[DFT (LDA)] C12H8AuN5O3 (C2, no. 5) (remark: doubtful: it includes the strain energy of another functional's geometry): formation energy from the elements = -0.04 eV atom⁻¹
[MS-B86bl] Mo3CoNi2Si3 (molybdenum cobalt nickel silicide) (P3m1, no. 156) (remark: doubtful: it includes the strain energy of another functional's geometry): formation energy from the elements = 0.07 eV atom⁻¹
[optPBE-vdW] Hf4Zr4CN (C2/m, no. 12) (remark: doubtful: it includes the strain energy of another functional's geometry): formation energy from the elements = -0.59 eV atom⁻¹
[optB86b-vdW] V4WC4P (R-3m, no. 166): formation energy from the elements = -0.42 eV atom⁻¹
[DFT (r2SCAN)] U2NBiTe2 (P-4m2): formation energy from the elements = -0.34 eV atom⁻¹
[SCAN] CuBGe4N4 (P-43m) (remark: doubtful: it includes the strain energy of another functional's geometry): formation energy from the elements = 1.44 eV atom⁻¹
[SevenNet-l3i5 (machine-learned potential)] Sm-Zn compound SmZn5 (P6/mmm, no. 191): formation energy from the elements = -0.31 eV atom⁻¹
[hybrid DFT (HSE06)] Ba-Sn compound BaSn6 (Cmcm, no. 63): formation energy from the elements = -0.20 eV atom⁻¹